DFT results

Fe2Ni5Si (P4/mmm) / r²SCAN / V/N 10.8 Å³ per atom
CsCuF6 (R-3m) / r²SCAN / V/N 17.1 Å³ per atom
MnNbO4 (I41md) / PBE+U / V/N 11.6 Å³ per atom
Na4Bi2HgO8 (P-1) / r²SCAN / V/N 14.5 Å³ per atom
TiW2O6 (P42/mnm) / r²SCAN / V/N 10.9 Å³ per atom
K2CdTe2 (Ibam) / GGA-PBE / V/N 39.7 Å³ per atom
As2SeS (Pc) / rev-vdW-DF2 / V/N 25.7 Å³ per atom
Tc2N (P63/mmc) / r²SCAN / V/N 11.1 Å³ per atom